HSE06 run on TiNb2O7 [P1] finished: electronic permittivity = 4.69, lowest optical vibration at Γ = 58 cm⁻¹, highest vibration at Γ, with the longitudinal shift = 1073 cm⁻¹